r²SCAN gives a slab model of the (112̄0) surface of rubidium chromium vanadium chloride RbCrVCl₆ (thickness ≈ 9 Å, Br substituted for the outermost Cl) an ionisation energy of 5.5 eV.

mBEEF gives a sheet of ZrSeTe [P63mc] (2 layers) an ionisation energy of 5.2 eV.

HSE06 predicts that the (110) surface of YSO [Cmce] (7.7 Å film) has an ionisation energy of 5.1 eV.

GGA-PBEsol gives a (110) slab of lead tin selenide Pb₃SnSe₄ [P4/mmm, #123] (6.1 Å slab) an ionisation energy of 4.3 eV.

LDA gives a (110) slab of bismuth niobium oxide BiNbO₄ [Cmc2₁, #36] (7.6 Å slab) an ionisation energy of 7.0 eV.

HSEsol predicts that the (001) surface of Na2HgF4 [C2/m] (15.3 Å film) has an ionisation energy of 7.8 eV.

r²SCAN+D3(BJ) gives a (100) slab of potassium sodium scandium fluoride K₂NaScF₆ [I4/m, #87] (8.9 Å slab) an ionisation energy of 7.1 eV.

LDA gives a (010) slab of uranium silver thallium selenide UAg₂Tl₂Se₄ [C2/m, #12] (8.3 Å slab) an ionisation energy of 4.4 eV.

HSEsol gives a (110) slab of Al₂CO [I4̄2d, #122] (7.8 Å slab) an ionisation energy of 5.4 eV.

HSE06 predicts that a (100) slab of cesium gold hydride CsAuH₃ [I4/mmm, #139] (6.2 Å slab) has an ionisation energy of 6.0 eV.

r²SCAN predicts that a (001) slab of scheelite-type RbReO₄ (6.5 Å slab) has an ionisation energy of 7.7 eV.

GGA-PBEsol predicts that a (110) slab of zinc-blende CdSe (8.6 Å slab) has an ionisation energy of 5.7 eV. Experimentally, CdSe (wurtzite, P63mc) has an ionisation energy of 6.62 eV ((110) face, photothreshold).

HISS+SOC gives the (010) surface of B3PAsSb [Cm] (6.8 Å film) an ionisation energy of 6.1 eV.

HISS predicts that the (010) surface of BaCF [C2/m] (8.7 Å film) has an ionisation energy of 5.4 eV.

HSE06 gives a (010) slab of thallium manganese chloride TlMnCl₃ [Pnma, #62] (7.5 Å slab) an ionisation energy of 7.2 eV.

HSE12 gives a (112̄0) slab of CdIn₄P₄Se [R3m, #160] (4.2 Å slab) an ionisation energy of 6.0 eV.

PBEsol+D3(BJ) predicts that a 2D form of BiSb₂GaTe₆ [Cm, #8] (layer count 2) has an ionisation energy of 4.8 eV.

BEEF-vdW gives a (112̄0) slab of Ba₂AuO₂I [R3̄m, #166] (8.7 Å slab) an ionisation energy of 4.1 eV.

HISS gives a (100) slab of Sr₂MnO₃Cl [P4/nmm, #129] (5.8 Å slab) (remark: doubtful: this k-mesh is coarse for a metal) an ionisation energy of 5.0 eV.

r²SCAN+rVV10 gives the (010) surface of CoPTe [P21/c] (5.8 Å film) an ionisation energy of 5.0 eV.

AM05 predicts that the (110) surface of Sc4TiO4Se4 [C2/m] (10.1 Å film) has an ionisation energy of 5.4 eV.

rVV10 predicts that a (110) slab of B1 SrS (8.4 Å slab) has an ionisation energy of 4.4 eV.

HSEsol gives a (112̄0) slab of SnGe₃S₂Se₂ [R3m, #160] (3.9 Å slab) an ionisation energy of 5.3 eV.

MGGAC gives the (100) surface of MgHg4SeTe4 [Imm2] (6.8 Å film) an ionisation energy of 5.4 eV.

rev-vdW-DF2 gives a 2D form of thallium bromide TlBr [Cmcm, #63] (layer count 4) an ionisation energy of 5.4 eV.

r²SCAN+SOC gives a (100) slab of francium thallium chloride FrTl₂Cl₃ [I4/mmm, #139] (9.4 Å slab) an ionisation energy of 5.6 eV.

HSE06 gives the (100) surface of Rb2NiH4 [I4/mmm] (14.6 Å film) an ionisation energy of 4.4 eV.

r²SCAN gives the (100) surface of CsSbF4 [C2] (7.5 Å film) an ionisation energy of 7.0 eV.

HSE06 gives a (101̄0) slab of Ra₂SrPo₃ [P3̄m1, #164] (4.4 Å slab) an ionisation energy of 4.6 eV.

r²SCAN gives a (100) slab of In₃AsSSe₂ [Pmn2₁, #31] (4.1 Å slab) an ionisation energy of 5.9 eV.

HSE06 predicts that a (100) slab of magnesium cadmium mercury telluride Mg₂Cd₂HgTe₅ [Imm2, #44] (9.2 Å slab) has an ionisation energy of 5.9 eV.

GGA-PBEsol predicts that a (111) slab of cubic Mg₂Ge (3.7 Å slab) has an ionisation energy of 3.5 eV.